Calculated properties

We ran r²SCAN on a neutral La antisite on the Li site (La$_\text{Li}$) (site 2 of 3) in LaLi$_{3}$At$_{6}$ (space group C2) (supercell size: 30 atoms, reference: pure elements) and found that its energy of formation is 0.60 eV.